Rh4La2SrAs4 in Pmmm, No. 47 was studied in DFT-r2SCAN, where its mean Bader basin volume (Sr) equals 17.9 Å³, its mean Bader basin volume (La) equals 20.7 Å³, its mean Bader basin volume (Rh) equals 20.4 Å³ and its mean Bader basin volume (As) equals 21.1 Å³.

Within DFT-r2SCAN, GaAu5 in P2_1/m, No. 11 is found to have a unscreened plasma energy of free electrons of 6.24 eV, a least unscreened plasma energy over polarisations of 5.77 eV, a plasmonic quality −ε1/ε2 at 633 nm of 1.4, a sunlight absorbed by an opaque piece of 23 %, a daylight through a 10 nm film of 34 % and a width of hyperbolic range of 0.00 eV.

Within DFT-r2SCAN, NbVSi in Pnma is found to have a nearest neighbours (V–Si) of 2.44 Å and a nearest neighbours (Nb–Si) of 2.60 Å.

Within r2SCAN+rVV10 shifted to the HSE06 gap, InZnTlCl6 in P312, No. 149 is found to have a refractive index at long wavelengths of 1.85, an electronic permittivity of 3.40, a refractive index at 589 nm of 1.89, a birefringence at long wavelengths of 0.014, a birefringence at 589 nm of 0.016 and a Abbe number of 29.

Within DFT-r2SCAN, KH2C10O8S4 in P-1, No. 2 is found to have an elastic constant (C24) of 4.5 GPa, an elastic constant (C25) of -1.3 GPa, an elastic constant (C26) of 4.8 GPa, an elastic constant (C34) of 2.9 GPa, an elastic constant (C35) of -10.9 GPa and an elastic constant (C36) of -0.3 GPa.

Within DFT-r2SCAN, GaInIr2Fe2Ti2 in P-4m2, No. 115 is found to have a largest spin moment within a sphere of 2.62 μB, a mean spin splitting in the top 1 eV of filled states of 0.120 eV, a mean spin splitting in the bottom 1 eV of empty states of 0.14 eV, a largest spin polarisation of a current of 35 % and a best other order less best altermagnet of 52 meV per magnetic atom.

Sc2RhIn8 in P4/mmm was studied in DFT-r2SCAN, where its electrons per atom (filled shells, In 5p) equals 2.1 and its band centre from the Fermi level (filled shells, In 5p) equals -3.56 eV.

Within r2SCAN+U, NH4NaMnP2O7·3H2O in Cc, No. 9 is found to have an electrons per atom (filled shells, Mn 3d) of 5.2, a band centre from the valence band top (filled shells, Mn 3d) of -1.89 eV, an electrons per atom (filled shells, P 3p) of 1.1, a band centre from the valence band top (filled shells, P 3p) of -6.11 eV, an electrons per atom (filled shells, O 2p) of 5.1 and a band centre from the valence band top (filled shells, O 2p) of -4.12 eV.

ZnAu5Cu6 in Immm, No. 71 was studied in DFT-r2SCAN, where its unscreened plasma energy of free electrons equals 7.98 eV, its least unscreened plasma energy over polarisations equals 7.75 eV, its plasmonic quality −ε1/ε2 at 633 nm equals 1.9, its sunlight absorbed by an opaque piece equals 20 %, its daylight through a 10 nm film equals 44 % and its width of hyperbolic range equals 0.00 eV.

AlFe4Ge in Pmc2_1, No. 26 was studied in DFT-r2SCAN, where its mean Bader basin volume (Fe) equals 12.9 Å³, its mean Bader basin volume (Al) equals 7.4 Å³ and its mean Bader basin volume (Ge) equals 15.4 Å³.

C11H12NO5P in P2_1, No. 4 was studied in r2SCAN+SOC, where its valence spin splitting equals 0.00 meV and its conduction spin splitting equals 0.00 meV.

ZrK2Br4Cl2 in C2/m, No. 12 was studied in r2SCAN+rVV10, where its electron density of states mass equals 4.8 m_e, its effective density of conduction states at 300 K equals 2.6e+20 per cm³, its distance to the next conduction band equals 0.11 eV, its hole mass equals 1.4 m_e, its hole density of states mass equals 3.0 m_e and its effective density of valence states at 300 K equals 1.3e+20 per cm³.